Calculated properties

compound & symmetry & method & result & measured \\
\hline
Hf3TiO8 & I-42m & hybrid DFT (HSE06) & computed least direct gap 5.33 eV & - \\
Ag₂InGaTe₂Se₂ & C2, No. 5 & DFT (r2SCAN) & computed least direct gap 0.63 eV & - \\
Ag₄Hg₃Sn₂Se₉ & P1, No. 1 & hybrid DFT (HSE06) & computed least direct gap 0.83 eV; computed band gap with spin-orbit coupling 0.78 eV & - \\
AlGeTe & R-3m, No. 166 & hybrid DFT (HSE06) & computed least direct gap 1.30 eV & - \\
BaUSi2O8 & Cmcm & hybrid DFT (HSE06) & computed least direct gap 4.69 eV & - \\
Ba₃Zn₆Si₄TeO₂₀ & C2/m, No. 12 & DFT (r2SCAN) & computed least direct gap 3.58 eV & - \\
tricalcium aluminate & R3, No. 146 & hybrid DFT (HSE06) & computed least direct gap 5.22 eV; density 2.95 g/cm³; energy above competing phases 54 meV/atom & Ca3Al2O6 (cubic, Pa-3): density 3 g/cm³ (theoretical) \\
Sr2ZnN2 & I4/mmm & hybrid DFT (HSE06) & computed least direct gap 1.67 eV & - \\
Ca₂Mo₃O₈ & Cm, No. 8 & hybrid DFT (HSE06) & computed least direct gap 1.72 eV; computed band gap with spin-orbit coupling 1.55 eV & - \\
BaAg₂SnS₄ & I222, No. 23 & hybrid DFT (HSE06) & computed least direct gap 1.87 eV & - \\
Cu2GaAlS4 & I-4 & hybrid DFT (HSE06) & computed least direct gap 2.61 eV; density 3.88 g/cm³; energy above competing phases 1 meV/atom & - \\
Cd₂SnGeP₄ & I-4, No. 82 & hybrid DFT (HSE06) & computed least direct gap 1.47 eV & - \\
Cu₂HgSnTe₂Se₂ & C2, No. 5 & hybrid DFT (HSE06) & computed least direct gap 0.33 eV; computed band gap with spin-orbit coupling 0.20 eV & - \\
Cd₃BeSe₄ & I-42m, No. 121 & hybrid DFT (HSE06) & computed least direct gap 2.07 eV; computed band gap with spin-orbit coupling 1.93 eV & - \\
C₂H₆P₂S₆ & P2₁/c, No. 14 & r2SCAN+rVV10 & computed least direct gap 2.32 eV & - \\
Pb₂SeBr₂ & P-3m1, No. 164 & hybrid DFT (HSE06) & computed least direct gap 2.00 eV & - \\